amorphous In-Ga-Zn oxide (In:Ga:Zn = 1:4:1), Ga atom (bonded to 4 O; 3.36 Å from the defect) at interstitial H (charge -1; as H on metal; nearest metals Ga at 1.7 Å, Zn at 1.9 Å, Ga at 2.5 Å, Ga at 2.6 Å and Ga at 3.2 Å)
functional: LAK on r2SCAN geometries
remark: such values missed their lab check; a learned potential made the glass; usually not the lowest form at this charge
⁷¹Ga quadrupolar coupling constant C_Q: -17.8 MHz

amorphous ternary oxide containing indium and gallium in a mole ratio of 1 to 5, Ga atom (bonded to 4 O; 2.67 Å from the defect) at interstitial H (charge -1; as H on metal; nearest metals Ga at 1.6 Å, Ga at 1.7 Å, Ga at 2.7 Å, Ga at 3.1 Å and Ga at 3.1 Å)
functional: LAK on r2SCAN geometries
remark: such values missed their lab check; a learned potential made the glass; usually not the lowest form at this charge
⁷¹Ga quadrupolar coupling constant C_Q: 17.6 MHz

amorphous ternary oxide containing indium and gallium in a mole ratio of 3 to 1, Ga atom (bonded to 4 O at 1.84 to 1.88 Å), pristine, quenched model 6
functional: DFT-r2SCAN
remark: such values missed their lab check; a learned potential made the glass
⁷¹Ga quadrupolar coupling constant C_Q: -13.9 MHz
quadrupolar asymmetry parameter η_Q: 0.52

amorphous InGaZnO4, Ga atom (bonded to 4 O; 2.45 Å from the defect) at interstitial H (charge +1; as a hydroxyl; nearest metals Ga at 2.5 Å, Ga at 2.5 Å, In at 2.8 Å, In at 2.8 Å and Ga at 3.2 Å)
functional: DFT-r2SCAN
remark: such values missed their lab check; a learned potential made the glass; includes a lasting rearrangement of the glass
⁷¹Ga quadrupolar coupling constant C_Q: -25.0 MHz
quadrupolar asymmetry parameter η_Q: 0.83